Crystal & Symmetry & Functional & Formation energy [eV per atom] & observed \\
\hline
Ba$_3$Au & P6$_3$22, no. 182 & r²SCAN & -0.44 & - \\
ZnMn$_3$Te$_4$ & I$\bar{4}$2m, no. 121 & r²SCAN+rVV10 & -0.51 & - \\
Cr2PSe3Cl3 & Cc & GGA-PBE & -0.69 & - \\
Cs$_2$LiYF$_6$ & Fm$\bar{3}$m, no. 225 & r²SCAN0 & -3.65 & - \\
Y(OH)$_3$ (yttrium(III) hydroxide) & R3c, no. 161 & r²SCAN+rVV10 & -2.06 & Y(OH)3 (P63/m): formation enthalpy -1435 kJ/mol (298 K) \\
Ta3VC4 & R-3m & r²SCAN & -0.63 & - \\
LiNi$_3$H$_4$ & Pm$\bar{3}$n, no. 223 & r²SCAN & -0.06 & - \\
Rb$_3$CuSnO$_5$ & P2$_1$/m, no. 11 & r²SCAN+rVV10 & -1.53 & - \\
C3N4 & R3m & r²SCAN+rVV10 & 0.27 & - \\
corundum-type dimanganese trioxide & - & r²SCAN+U & -1.95 & Mn2O3 (phase not stated): formation enthalpy -959 kJ/mol, or -1.988 eV/atom (298 K) \\
Sr2FeSnO6 & P4/mmm & r²SCAN & -2.34 & - \\
Ca$_4$La$_2$Au$_2$Cd & Immm, no. 71 & r²SCAN & -0.47 & - \\
Li$_2$FeO$_3$ & C2/m, no. 12 & r²SCAN+U & -1.83 & - \\
Ca$_8$Mg$_7$Ni$_2$ & I4/mmm, no. 139 & r²SCAN & -0.01 & - \\
B$_3$N$_3$Cl$_6$ & R3, no. 146 & r²SCAN+D4 & -0.70 & - \\
LaBe$_2$H$_7$ & R$\bar{3}$, no. 148 & r²SCAN & -0.30 & - \\
RbCrSe$_2$ & R$\bar{3}$m, no. 166 & r²SCAN & -1.09 & - \\
MnCrF6 & R-3 & r²SCAN & -2.94 & - \\
CrVO4 & I41md & r²SCAN+U+rVV10 & -2.32 & - \\
Cs$_3$SrTlPb$_3$ & C2/m, no. 12 & r²SCAN & -0.41 & - \\
RbClO4 & Pnna & r²SCAN & -0.72 & RbClO4 (Pnma): formation enthalpy -103.87 kcal/mol, or -0.75071 eV/atom (298 K) \\
Li$_2$Fe$_2$MoO$_5$ & P$\bar{1}$, no. 2 & r²SCAN+U & -1.87 & - \\
ScRh$_3$Si$_2$ & P6/mmm, no. 191 & GGA-PBE & -0.89 & - \\
Co$_2$IO$_6$ & P4$_2$nm, no. 102 & r²SCAN & -0.77 & - \\
KInTe2 & I4/mcm & r²SCANh & -0.93 & - \\
YFe$_4$Rh$_2$ & P4$_2$/mnm, no. 136 & r²SCAN & -0.21 & - \\
PrPt & Cmcm, no. 63 & r²SCAN & -1.22 & formation enthalpy -206.9 kJ/mol, or -1.072 eV/atom (298 K, high temperature calorimetry) \\
BaAcScHfO$_6$ & P1, no. 1 & r²SCAN & -3.72 & - \\
TiAl$_2$ & P6$_3$/mmc, no. 194 & r²SCAN & -0.39 & - \\
VNi2Rh & I4/mmm & r²SCAN & -0.25 & - \\
Li$_2$Mg$_2$Te$_3$ & Immm, no. 71 & GGA-PBE & -0.84 & - \\
BaInO$_2$Cl & P4mm, no. 99 & r²SCAN+rVV10 & -2.27 & - \\